- In4AlBP6 in P3m1: PET-OMAD-S (machine-learned potential) lowest Γ-point phonon frequency excluding acoustic modes (imaginary reported as negative) 35.69 cm^-1
- IrTe2 in P-3m1, +3% biaxial strain in the (0001) plane, other dimensions held: PBE+D3(BJ) lowest Γ-point phonon frequency excluding acoustic modes (imaginary reported as negative) 108.3 cm^-1